Task: estimate the r2SCAN meta-GGA result for interstitial F at the (211) twin boundary in θ-CuAl2 (1.36 solute atoms per nm²) (remark: may include another fault beside the boundary).
Answer: shortest F-Al distance 1.89 Å and expansion normal to the boundary, relative to the clean one 0.06 Å

Q: What does r2SCAN meta-GGA give for the Cu-F pair (Cu on Al's site and F off-centre on a vacant Al site) in Al (Fm-3m) (108-site supercell, 4.51 Å apart, on lattice sites 4.88 Å apart, sharing 1 host neighbour, F beside 3 Al)?
A: The shortest F-Al distance is 1.93 Å and the displacement of F off the lattice site is 1.56 Å.